According to HSE06, tetragonal WFe2Ni(100) surface (I-4m2) (7.2 Å film) has a calculated band gap of 0.0 eV.
According to HSE06, rhombohedral Ba2La2CoTe2O12 (R-3) has a calculated band gap of 4.1 eV.
According to HSE03, tetragonal CdZn4O5(100) surface (I-4) (11.0 Å film) has a calculated band gap of 1.9 eV.
At the HSE06 level, a (001) film of PtCu4 (about 7 Å thick) shows a calculated band gap of 0.0 eV.
According to HSE06+D3(BJ), a nanosheet of monoclinic HfNb2Se6 (C2/m) (1 layer) has a calculated band gap of 0.0 eV.
According to r2SCAN, cubic Ni6In2C(111) surface (Fm-3m) (13.0 Å film) has a calculated band gap of 0.0 eV.
At the HSE06 level, a (100)-oriented film of BiAlO3 (about 8 Å thick (on the ordered crystal's own axes), with La for the outermost Bi) shows a calculated band gap of 3.9 eV.
At the HSE06 level, the (100) surface of Sr3As2 (Immm) (11.4 Å film) shows a calculated band gap of 0.0 eV.
According to PBEsol+DMFT, L21 MnCu2Al has a calculated band gap of 0.0 eV. When it is measured, the band gap is 0 eV (Heusler, metallic, no gap).
At the AM05 level, monoclinic TiV2NbO8 (Pm) shows a calculated band gap of 0.0 eV.
According to HSE06, rhombohedral Sc2Hf2Zr (R-3m) has a calculated band gap of 0.0 eV.
At the PBEsol level, tetragonal AgAlSiTe4 (I-4) shows a calculated band gap of 0.9 eV.